Simulation summary

## HgZn2S3 (R3m), Mg substituting for Zn (site 1 of 2), 1 in 8
r2SCAN meta-GGA results
a: 3.932 Å
c-axis lattice parameter: 29.35 Å
average nearest-neighbor distance at the 4-coordinate dopant site: 2.441 Å
relative variation of the volume per atom: 1.304 %

## trigonal MgPb3Sn2S6 (P3m1)
r2SCAN meta-GGA results
remark: doubtful: the cell's symmetry or starting geometry may have kept it from a lower structure
a: 4.089 Å
c-axis lattice parameter: 20.29 Å

## tetragonal HfTiPd2Ge4 (P4mm)
r2SCAN meta-GGA results
a: 3.837 Å
c-axis lattice parameter: 8.902 Å
volumetric mass density: 9.245 g cm⁻³
avg. NN distance r_NN: 2.662 Å
average distance d_avg from Ti to the 12 nearest atoms: 2.854 Å

## TiNbPdZn (P4mm)
r2SCAN meta-GGA results
a: 2.825 Å
c-axis lattice parameter: 7.912 Å
volumetric mass density: 8.222 g cm⁻³
avg. NN distance r_NN: 2.722 Å
shortest interatomic distance: 2.654 Å

## MgCuVO4 (Cmcm), Ta substituting for V, 1 in 4
r2SCAN meta-GGA results
a: 5.750 Å
b-axis length: 8.712 Å
c-axis lattice parameter: 6.268 Å
average nearest-neighbor distance at the 4-coordinate dopant site: 1.857 Å
relative variation of the volume per atom: 2.276 %

## monoclinic MoInO4 (P2_1/c)
HSE06 hybrid DFT results
a: 7.461 Å
b-axis length: 5.228 Å
c-axis lattice parameter: 7.483 Å

## orthorhombic magnesium tetraboride (Pnma), Ag(Mg) center, 1 in 8
r2SCAN meta-GGA results
a: 5.534 Å
b-axis length: 4.398 Å
c-axis lattice parameter: 7.372 Å
average nearest-neighbor distance at the 5-coordinate dopant site: 2.462 Å
relative variation of the volume per atom: 0.995 %

## rhombohedral Pd3AuP8 (R-3), S(P) center (next to 1 P and 3 Pd), 12.5% S
r2SCAN meta-GGA results
a: 8.324 Å
c-axis lattice parameter: 9.896 Å
average nearest-neighbor distance at the 4-coordinate dopant site: 2.429 Å
relative variation of the volume per atom: 1.577 %

## orthorhombic strontium stannate (Imma), Ti(Sr) center, 1 in 8
r2SCAN meta-GGA results
a: 5.753 Å
b-axis length: 7.906 Å
c-axis lattice parameter: 5.849 Å
average nearest-neighbor distance at the 5-coordinate dopant site: 1.977 Å
relative variation of the volume per atom: 0.285 %

## monoclinic Ge5Si7 (Pm)
r2SCAN meta-GGA results
a: 5.523 Å
b-axis length: 3.915 Å
c-axis lattice parameter: 11.75 Å

## triclinic La6As2P3Se (P-1)
r2SCAN meta-GGA results
a: 4.321 Å
b-axis length: 8.661 Å
c-axis lattice parameter: 9.672 Å

## RbTlI2 (R-3m)
HSE06 hybrid DFT results
a: 5.149 Å
c-axis lattice parameter: 25.23 Å